* monoclinic intermetallic ScMo5 (C2/m): r2SCAN shortest Mo–Mo distance 2.63 angstrom, shortest Sc–Mo bond length 2.82 angstrom
* tetragonal intermetallic Fe5Rh4Pt (P4/mmm): r2SCAN maximum local spin magnetic moment μ_spin within a sphere 3.44 μB
* Pt6Zn5Si (Immm): r2SCAN reflectivity for light of wavelength 450 nm 45 %, reflectivity for light of wavelength 550 nm 52 %, reflectivity for light of wavelength 633 nm 58 %, reflectivity for light of wavelength 650 nm 59 %
* tetragonal Sr2InTaO6 (strontium indium tantalum oxide) (I4/m): r2SCAN O 2p orbital occupancy per atom 5.1, mean energy of the filled oxygen 2p states measured from the valence band edge -1.69 eV
* tetragonal intermetallic CaPt2Sn2 (P4/nmm): r2SCAN interband contribution to ε2 at 3 eV 5.5, interband contribution to ε2 at 5 eV 6.6
* tetragonal intermetallic LaGdTl6 (P4/mmm): r2SCAN calculated E_gap 0.00 eV
* orthorhombic intermetallic Ba4GaSn3 (Pmm2): r2SCAN net spin moment with SOC 0.45 μB per formula unit
* MgZr5 (P-62m): r2SCAN ΔEf 0.05 eV atom⁻¹